First-principles data

r2SCAN+rVV10 gives the band of the bend of OH bonded to Si (the higher in wavenumber of 2 such; one mode per cell) at the reacting site before the step O-H* + HfCl4 → O-HfCl3* + HCl on a-SiO2 surface at a coverage of 4.1 OH/nm² (cell area 1.5 nm²) (remark: not checked against measurements; one small patch, and a learned potential made the glass) an IR intensity per cell with the field normal to the surface of 8.4 km/mol.